Y3Rh5Si2 in P4/mbm by r2SCAN (remark: metallic, and in good metals electrons carry most of the heat) → K/G 2.08, longitudinal wave velocity 5.41 km/s, transverse acoustic velocity 2.93 km/s, average elastic wave velocity v_m 3.26 km/s, θ_D 375 K, κ_ph,min 0.93 W/(m K)
LaY2MgO in P4/mmm by r2SCAN (remark: metallic, and in good metals electrons carry most of the heat) → K/G 1.65, longitudinal wave velocity 4.89 km/s, transverse acoustic velocity 2.83 km/s, average elastic wave velocity v_m 3.14 km/s, θ_D 324 K, κ_ph,min 0.70 W/(m K)